Q: What does rev-vdW-DF2 give for Si3H8 adsorbate on the silicon-terminated (111) face of TiSi2 in the C54 structure (remark: some starts fell apart, so it may be short-lived)?
A: The shortest Si–Ti bond length between adsorbate and surface is 2.73 Å, the shortest adsorbate-surface Si-Si bond length is 2.88 Å, the shortest H–Si bond length between adsorbate and surface is 1.77 Å, the shortest H–Ti bond length between adsorbate and surface is 1.85 Å, the longest Si-H bond length in the adsorbate is 1.88 Å and the Si–Si bond length in the adsorbate is 2.36 Å.